Q: What does r2SCAN+rVV10 give for tetragonal strontium bismuth antimonide (SrBi₂Sb) (space group P4/mmm, no. 123)?
A: The calculated band gap is 0.00 eV.

Q: What does HSE06 hybrid DFT give for orthorhombic CrH₂C₄PO₄ (space group Cmce, no. 64)?
A: The calculated band gap is 3.14 eV.

Q: What does HSE06 hybrid DFT give for triclinic Ca₂B₈O₁₅H₂ (space group P-1, no. 2)?
A: The calculated band gap is 7.44 eV.

Q: What does HSE06 hybrid DFT give for Rb2CoCl5 (space group P2/m)?
A: The calculated band gap is 1.67 eV.

Task: estimate the HSE06 hybrid DFT result for orthorhombic zinc vanadium oxide (ZnV₃O₈) (space group Iba2, no. 45).
Answer: calculated band gap 2.95 eV

Q: What does r2SCAN meta-GGA give for tetragonal rubidium gold fluoride (Rb₂AuF₅) (space group P4/mmm, no. 123)?
A: The calculated band gap is 0.65 eV.

Q: What does HSE06 hybrid DFT give for orthorhombic barium hafnium sulfide (Ba₂HfS₄) (space group Pnma, no. 62)?
A: The calculated band gap is 3.35 eV.

Q: What does HSE06 hybrid DFT give for tetragonal cesium silver hydride (CsAgH₂) (space group I-42d, no. 122)?
A: The calculated band gap is 3.54 eV.